Simulation summary

[hybrid DFT (HSE06)] RbTlSc2Te4 (P-6m2): formation energy from the elements = -1.3 eV atom⁻¹
[DFT (r2SCAN)] CoRhH6 (R-3): formation energy from the elements = 0.2 eV atom⁻¹
[SevenNet-l3i5 (machine-learned potential)] TiNi6Zn (P-6m2): formation energy from the elements = -0.3 eV atom⁻¹
[hybrid DFT (HSE06)] Zr3Mo13 (Amm2) (remark: doubtful: it includes the strain energy of another functional's geometry): formation energy from the elements = 0.0 eV atom⁻¹
[DFT (LDA)] C12H12Br2Cl2CuN2 (P-1) (remark: doubtful: it includes the strain energy of another functional's geometry): formation energy from the elements = -0.2 eV atom⁻¹
[PET-OMat-S (machine-learned potential)] Co3Cu (P6_3/mmc, hexagonal): formation energy from the elements = 0.1 eV atom⁻¹
[SCAN+rVV10] SnSTe (R-3m): formation energy from the elements = -0.2 eV atom⁻¹
[RPA@r2SCAN] BCoCu2Mg (P4/mmm, tetragonal): formation energy from the elements = 0.1 eV atom⁻¹